formula & symmetry & theory & mean density of states in a window of roughly ±0.4 eV centred on E$_{F}$ [states/eV per atom] \\
\hline
CoFe$_{2}$NiP$_{4}$Pd$_{4}$ & #121 & optB88-vdW & 0.440 \\